At the r2SCAN+rVV10 level, tetragonal SrFeB (P4/nmm) shows a permittivity at 633 nm (ε1) of 2.5 and a permittivity at 633 nm (ε2) of 8.9.